- Se vacancy with added F near the interface of h-BN on monolayer WSe2, 1L-WSe$_2$ side of interface 1, defect-interface separation 1.6 Å: HISS (remark: one site in one model; shallow levels aren't counted; includes a wider rearrangement of the stack) stable charge state with the Fermi level at the VBM of monolayer WSe$_2$ 1 e, lowest-energy charge state when the Fermi level is at the conduction band edge of the WSe$_2$ monolayer -1 e
- O vacancy near the interface of amorphous Al$_2$O$_3$ on single-layer WSe$_2$, a-Al$_2$O$_3$ side, 2.1 Å from interface 1, site with 3 Al nearest neighbors: r2SCAN+rVV10 (remark: one site in one model; shallow levels aren't counted; a lower structure may be missing) stable charge state with the Fermi level at the VBM of monolayer WSe$_2$ 2 e, lowest-energy charge state when the Fermi level is at the conduction band edge of the WSe$_2$ monolayer 0.00 e